First-principles data

Task: estimate the RPBE//r2SCAN+rVV10 result for the reaction Zr* + 4 F* + 4 HBr(g) → Zr vacancy + ZrBr4(g) + 4 HF(g) at a top Zr atom (originally bonded to 6 F) on amorphous ZrF4 (1.39 nm² cell) (remark: r2SCAN+rVV10 missed its lab check on which materials etch; one site of one small amorphous model).
Answer: net reaction energy per atom removed 2.27 eV

Task: estimate the ωB97M-V//r2SCAN+rVV10 result for the reaction Zr* + 4 F* + 3 H2(g) → Zr vacancy + ZrH3F(g) + 3 HF(g) at a top Zr atom (originally bonded to 6 F; already out on the surface, 6.4 Å from its lattice site) on fluorinated monoclinic ZrO2(-111), with 18.0 F per nm² (in a rebuilt form of the surface, 1.33 nm² cell) (remark: r2SCAN+rVV10 missed its lab check on which materials etch; the surface has many rebuilt forms, and lower ones may exist; the surface is metastable, as it has a lower form).
Answer: net reaction energy per atom removed 9.25 eV

Task: estimate the HSE06-D3(BJ)//r2SCAN+rVV10 result for the etch reaction LaCl3(s) + 2 PEt3(g) → LaCl3(PEt3)2(g) of LaCl3 in its bulk form in P63/m (remark: only r2SCAN+rVV10 has a lab check's verdict).
Answer: net reaction energy per atom removed 1.08 eV

Q: What does rev-vdW-DF2//r2SCAN+rVV10 give for the reaction Hf* + 4 F* + 4 HBr(g) → HfBr4(g) + 4 HF(g) at the added Hf atom (originally bonded to 6 F) on HfF4(100) with one added HfF4 unit (1.52 nm² cell) (remark: r2SCAN+rVV10 missed its lab check on which materials etch)?
A: The net reaction energy per atom removed is 2.26 eV.

Task: estimate the r2SCAN+rVV10 result for the reaction Al* + 3 F* + HBr(g) → Al vacancy + AlF2Br(g) + HF(g) at a top Al atom (originally bonded to 6 F) on α-AlF3(01-12) at its sixfold-coordinated site (surface area of 1.92 nm² per cell) (remark: this method missed its lab check on which materials etch).
Answer: net reaction energy per atom removed 5.98 eV

Task: estimate the rev-vdW-DF2//r2SCAN+rVV10 result for the etch reaction ScF3(s) + iPrOH(g) → ScF2(OiPr)(g) + HF(g) of ScF3 in its bulk form in Pm-3m (remark: only r2SCAN+rVV10 has a lab check's verdict).
Answer: net reaction energy per atom removed 3.73 eV

Q: What does r2SCAN+rVV10 give for the etch reaction SnF4(s) + 2 CO(g) → SnF4(CO)2(g) of bulk SnF4 in I4/mmm?
A: The net reaction energy per atom removed is 1.50 eV.

Task: estimate the RPBE//r2SCAN+rVV10 result for the reaction Cd* + 2 F* + HBr(g) → Cd vacancy + CdFBr(g) + HF(g) at a top Cd atom (originally bonded to 7 F) on (111) CdF2 (surface area of 1.50 nm² per cell) (remark: r2SCAN+rVV10 missed its lab check on which materials etch).
Answer: net reaction energy per atom removed 1.40 eV